DFT results

| Formula | Space group | Case | Method | Remark | Substitution energy [eV] |
|---|---|---|---|---|---|
| α-quartz SiO2 | P3221 | Sn substituting for Si, 1 in 9 | revTPSS | doubtful: it includes the strain energy of another functional's geometry | 4.59 |